* orthorhombic Ba2Au3SnSb4 in C222, no. 21, barium-site yttrium, 1/6 substitution: r²SCAN average bond length at the dopant site (18 nearest neighbors) 3.839 angstrom, change in cell volume per atom 0.371 %